Computed values

crystal & symmetry & theory & result \\
\hline
AuPd$_{14}$Sb & No. 38 & r²SCAN & Sb 5p orbital occupancy per atom 3.0; normalized first moment of the occupied Sb 5p projected density of states about E$_F$ -5.04 eV \\
CuMn$_2$NNi & No. 123 & r²SCAN & ⟨ε$_2$^inter⟩ (800–2500 nm) 18 \\